We ran r²SCAN+U on hexagonal BaCoInO4 (space group P6_3) and found that its ΔEf is -1.89 eV atom⁻¹. When tetragonal Nb4CrC4(100) surface (space group I4/m) (without spin polarization) is calculated with PBEsol, the γ_surf is 2.71 J/m^2. When orthorhombic Na4Li7Cu3SnTe9 (space group C222_1) is calculated with r²SCAN, the B0 is 27 GPa. We ran r²SCAN+rVV10 on triclinic Bi2MoO5 (space group P1) and found that its volumetric mass density is 8.16 g cm⁻³, its formation energy ΔEcp relative to the most competing phases is 61 meV per atom, its cohesion energy is 4.83 eV atom⁻¹ and its DOS at the Fermi level is 0.05 per eV per atom. When monoclinic Ga7Ge2 (space group C2/m) is calculated with r²SCAN, the volumetric mass density is 5.72 g cm⁻³, the formation energy ΔEcp relative to the most competing phases is 47 meV per atom, the cohesion energy is 3.02 eV atom⁻¹ and the DOS at the Fermi level is 0.14 per eV per atom. We ran r²SCAN+rVV10 on Sc2Ge2NF13 (space group P-1) and found that its computed band gap Eg is 2.23 eV. We ran r²SCAN on monoclinic MnZr3N5 (space group Cm) (remark: the magnetic order is undecided) and found that its maximum local magnetic moment is 3.12 μB, its magnetization is 0.00 T and its abs((N_↑ − N_↓)/(N_↑ + N_↓)) at EF is 0.00 %. When triclinic TaBF8 (space group P-1) is calculated with r²SCAN+rVV10, the volumetric mass density is 4.47 g cm⁻³, the formation energy ΔEcp relative to the most competing phases is 4 meV per atom and the cohesion energy is 5.47 eV atom⁻¹.